First-principles data

Within DFT-r2SCAN, GeSn6C [Amm2, orthorhombic] is found to have a volume of 28.3 Å³ per atom.